First-principles data

r²SCAN+rVV10 run on Be2BrCl3 (Cm, #8) finished: computed smallest direct gap = 6.69 eV